First-principles data

InCuSc (P6₃/mmc, hexagonal), Nb substitutional on Sc (NbSc), 1 out of 12
functional: HSE06
density of states within about 0.4 eV of the Fermi energy: 0.438 states/eV per atom

SnSi5 (Cmc21), neutral Si-on-Sn antisite, 36-atom cell
functional: LDA
density of states within about 0.4 eV of the Fermi energy: 0.062 states/eV per atom